DD-PBE0 on HSE06 geometries gives Si on Hf's site next to W on Hf's site in HfZrO4 [Pc] (polar orthorhombic phase, Hf and Zr in alternate (001) planes, charge -1, spin 3/2, about C1 symmetry, nucleus: W with 6 O at 2.06 to 2.18 Å, part of the defect and with the most spin) (remark: transition-metal guests' couplings missed their lab check; much of the isotropic part may be the PAW potential's error; the PAW potential made test molecules' isotropic parts too large; the orbital term is left out, and may be large; the isotropic part lacks core polarization) an isotropic component of the ¹⁸³W hyperfine interaction of -138 MHz.

hybrid DFT (HSE06) predicts that a W atom occupying a Ga lattice site (W_Ga) in ZB GaAs (charge +1, spin 1, about Td symmetry, nucleus: W with 4 As at 2.46 Å, part of the defect and with the most spin) (remark: transition-metal guests' couplings missed their lab check; much of the isotropic part may be the PAW potential's error; the PAW potential made test molecules' isotropic parts too large; the orbital term is left out, and may be large; the isotropic part lacks core polarization; in a test radical the isotropic part was over 25% off the all-electron value) has an isotropic component of the ¹⁸³W hyperfine interaction of -50.2 MHz.

PBEsol on HSE06 geometries gives a W–La defect pair (W_Hf–La_Hf) in baddeleyite-type HfO2 (charge +2, spin 1/2, about C1 symmetry, nucleus: W with 7 O at 1.83 to 2.23 Å, part of the defect, 4.6 Å from the atom with the most spin) (remark: transition-metal guests' couplings missed their lab check; the PAW potential made test molecules' isotropic parts too large; the isotropic part lacks core polarization) an isotropic component of the ¹⁸³W hyperfine interaction of -0.24 MHz.